Computed values

Calculations on ZnCd2S2Te (Cm) with DFT (PBEsol) yield a volume of 25.4 Å³/atom.